DFT results

* Bi2 K1 O6 Sc1 (space group #146), ordered, space group R3, 50% unlike pairs: DFT (r2SCAN) volume 14.8 Å³/atom
* CsAgO2 (space group Cmcm): HLE17 computed band gap 1.40 eV